First-principles data

formula  symmetry  case  method  result
RuRhPt6  P4/mmm  neutral C interstitial, 32-atom cell  r²SCAN+SOC  mean density of states in a window of roughly ±0.4 eV centred on EF 1.249 states/eV per atom
AsIn7Sb6  I-4m2  point defect Sb_i[0], cell size N_atoms = 28  HSE06  theoretical highest occupied to lowest unoccupied eigenvalue gap 0.000 eV
calcium strontium orthosilicate  P21/m  -  HSE06  cell length a 5.469 Å; b 5.659 Å; c-axis length 6.707 Å
AgCu9  Cmmm  point defect V_Cu[0] (site 3 of 5), in the copper-rich limit, using a cell of 50 atoms  r²SCAN  defect formation enthalpy ΔHf 1.01 eV
Ga4La2Ni3Pd  P-4m2  -  r²SCAN  mean density of states in a window of roughly ±0.4 eV centred on EF 0.717 states/eV per atom
Co4NiAl3  R3m  (11-20) surface, 5.2 Å film  EAM (force field)  surface energy per unit area 2.66 J m⁻²
Bi2Pt3Se2  I213  point defect P_Se, 1/8 substitution  r²SCAN+SOC  mean density of states in a window of roughly ±0.4 eV centred on EF 0.320 states/eV per atom
AlO6Sc2V  R3  point defect Zr_V, 1/4 substitution  r²SCAN+rVV10  total magnetization of the cell 7 μB; largest single-site spin moment (m_max) 1.788 μB